DFT results

Calculations on TiCoPt (Cmcm) with r2SCAN yield a largest spin moment within a sphere of 1.40 μB.

With r2SCAN+SOC, we obtain for tetragonal Bi2PdRuZr2 (I-42d, tetragonal) a valence spin splitting of 0.00 meV and a conduction spin splitting of 4 meV.

Calculations on CuMnTe4 (P21/c) with r2SCAN+rVV10 yield a resistivity times mean free path along worst axis of 41.4 ×10⁻¹⁶ Ω m² and a spin polarisation of current of 67 %.

Calculations on cubic PdRhFe4 (F-43m, cubic) with r2SCAN yield an elastic constant (C11) of 260 GPa, an elastic constant (C12) of 151 GPa and an elastic constant (C44) of 103 GPa.

Calculations on tetragonal Ag2Sr4N (I4/mmm, tetragonal) with r2SCAN yield a width of hyperbolic range of 0.00 eV and a mean interband ε2 from 800 to 2500 nm of 18.

Calculations on tetragonal ZnNi3Ti2 (P4/mmm, tetragonal) with r2SCAN yield a unscreened plasma energy of free electrons of 3.86 eV, a least unscreened plasma energy over polarisations of 3.60 eV, a lowest plasmon of 14.53 eV, a sunlight absorbed by an opaque piece of 44 %, a daylight through a 10 nm film of 27 % and a width of hyperbolic range of 0.00 eV.

Calculations on tetragonal AlHgCs2Br5 (I4mm, tetragonal) with r2SCAN+rVV10 yield an energy above hull of 44 meV/atom, a cohesive energy of 3.00 eV/atom, a density of 4.89 g/cm³ and a formation energy with spin-orbit coupling of -1.491 eV/atom.

Calculations on orthorhombic Ga3Zr4Ge (Pmm2, orthorhombic) with r2SCAN yield a volume of 19.1 Å³/atom.

With r2SCAN, we obtain for tetragonal CoYB4 (I4/mmm, tetragonal) a mean Bader charge (Y) of 1.89 e, a mean Bader charge (Co) of -0.05 e and a mean Bader charge (B) of -0.46 e.

With r2SCAN+U, we obtain for monoclinic ZrNiPr2O6 (P21/c, monoclinic) a net moment without 4f moments of 0.00 μB per formula unit.

Calculations on cubic GaFe4Nb (F-43m, cubic) with r2SCAN yield a log moment slope with log volume of 1.37 and a hydrostatic bulk modulus of 156 GPa.

Calculations on Ca6Ag5Sb (Immm) with r2SCAN yield a colour CIELAB (L*) of 78, a colour CIELAB (a*) of 0.00, a colour CIELAB (b*) of 2 and a colour CIELAB (C*) of 2.

Calculations on triclinic Cu2Fe3TiP6O24 (P1, triclinic) with r2SCAN+U yield a resistivity times mean free path along worst axis of 545 ×10⁻¹⁶ Ω m² and a spin polarisation of current of 20 %.

With r2SCAN, we obtain for rhombohedral InZr2S (R3m, rhombohedral) an interband ε2 (3 eV) of 15 and an interband ε2 (5 eV) of 10.

Calculations on OsOF4 (P21/c) with r2SCAN+rVV10 yield an elastic constant (C44) of 16.6 GPa, an elastic constant (C55) of 16.4 GPa, an elastic constant (C66) of 13.2 GPa, an elastic constant (C15) of -7.6 GPa, an elastic constant (C25) of -7.8 GPa and an elastic constant (C35) of -2.4 GPa.

With r2SCAN+rVV10 shifted to the HSE06 gap, we obtain for C4H6CuO6 (P21/c) a refractive index at 589 nm (at 5° from a) of 1.58, a refractive index at 589 nm (along b) of 1.64 and a refractive index at 589 nm (nearly perpendicular to the ab plane) of 1.68.